First-principles data

Langmuir–Hinshelwood step CH3OH* + O* → CH3O* + OH* on the (10-15) surface of Ru precovered with 8.9 O per nm², A = 1.35 nm²
functional: harmonic transition-state theory on optB88-vdW//rev-vdW-DF2
remark: the same calculation in rev-vdW-DF2 missed its lab check on clean surfaces' barriers; the layer rearranges into a higher form than its reference, and a lower one may exist; the search may have missed a lower arrangement of the layer
log10 k_b (s⁻¹ per site, unit coverages) at 300 °C: 10.1

dissociation of adsorbed BH2OC(CF3)(CHC(CF3)(O)) into adsorbed BHOC(CF3)(CHC(CF3)(O)) and an adsorbed H atom on the (100) surface of Rh
functional: harmonic transition-state theory on RPBE//rev-vdW-DF2
log10 k_b (s⁻¹ per site, unit coverages) at 300 °C: 8.3
log10 of the reactive sticking coefficient at 300 °C: -1.4

the reaction CCHCC* → CCHC* + C* on Si-terminated HfSi(210) (axes b < c < a)
functional: harmonic transition-state theory on r²SCAN+rVV10//rev-vdW-DF2
remark: the same calculation in rev-vdW-DF2 missed its lab check on barriers; the surface itself rearranges
log10 k_b (s⁻¹ per site, unit coverages) at 300 °C: 4.8

the reaction Ir(CH2CHCHCH2)(Cp)* + O* → Ir(CH2CHCHCH2)* + cyclo[CH(O)CHCHCHCH]* on Ir(211)
functional: harmonic transition-state theory on optB88-vdW//rev-vdW-DF2
remark: the same calculation in rev-vdW-DF2 missed its lab check on barriers; the path may rise further; only an estimate, as no saddle converged
log10 k_b (s⁻¹ per site, unit coverages) at 300 °C: -14.1

reaction Mo(PhEt)2* → Mo(PhEt)* + PhEt* on Mo(111), PhEt: ethylbenzene
functional: harmonic transition-state theory on rev-vdW-DF2
remark: this method missed its lab check on barriers
log10 k_b (s⁻¹ per site, unit coverages) at 300 °C: -16.0
log10 of the reactive sticking coefficient at 300 °C: 0.0

adsorbed SiH2I2 → adsorbed SiHI2 + adsorbed H on Ni/Si-terminated NiSi(111) bearing 0.6 iPr-dad ligands per nm², 1.54 nm² cell, iPr-dad: 1,4-diisopropyl-1,4-diazabutadiene
functional: harmonic transition-state theory on r²SCAN+rVV10//rev-vdW-DF2
remark: the same calculation in rev-vdW-DF2 missed its lab check on clean surfaces' barriers; a lower path, on which other bonds change too, may exist; further bonds break past the saddle
log10 k_b (s⁻¹ per site, unit coverages) at 300 °C: 1.1
common logarithm of the reaction probability per surface collision from the gas phase at 300 °C, layer blocking not included: 0.0

NH3_ads + Br_ads → NH2_ads + HBr_ads on the ScSi(010) surface (axes c < a < b) terminated by both Sc and Si
functional: harmonic transition-state theory on RPBE//rev-vdW-DF2
log10 k_b (s⁻¹ per site, unit coverages) at 300 °C: 7.5

the reaction CHCC* → CH* + C2* on Si/Ti-terminated Ti5Si3(0001)
functional: harmonic transition-state theory on rev-vdW-DF2
remark: this method missed its lab check on barriers; the program warned about an electronic state; an adsorbed atom has sunk below the surface
log10 k_b (s⁻¹ per site, unit coverages) at 300 °C: -14.4